Sr2CrAmO6 (space group P21/c) by r²SCAN+U → VB effective density of states at room temperature 2.3e+20 cm⁻³, valence-band separation Ev1 − Ev2 within the VBM spin channel 0.00 eV, absolute energy difference between the majority- and minority-spin VBMs 1.31 eV
NbSe4 (space group P4/mcc, tetragonal) by r²SCAN → formation energy -0.60 eV atom⁻¹